Formula  System  Theory  Remark  A_iso(¹⁹⁵Pt) [MHz]
aluminium nitride  Pt-for-Al substitution, charge -2, spin 1/2, about C1 symmetry, nucleus: Pt with 3 N at 2.06 to 2.18 Å, part of the defect and with the most spin  DD-PBE0 on HSE06 geometries  transition-metal guests' couplings missed their lab check; much of the isotropic part may be the PAW potential's error; the orbital term is left out, and may be large  -882
magnesium monoxide  Pt-for-Mg substitution, charge 0, spin 1, about Oh symmetry, nucleus: Pt with 6 O at 2.23 Å, part of the defect and with the most spin  r2SCAN on HSE06 geometries  transition-metal guests' couplings missed their lab check; much of the isotropic part may be the PAW potential's error; the orbital term is left out, and may be large; in a test radical the isotropic part was over 25% off the all-electron value  -1232